| Formula | Symmetry | Method | Compression modulus [GPa] |
|---|---|---|---|
| Tm$_{11}$S$_{14}$ | P$\bar{1}$, No. 2 | r2SCAN | 77 |
| Rb$_{2}$PbGe | C2, No. 5 | r²SCAN+rVV10 | 13 |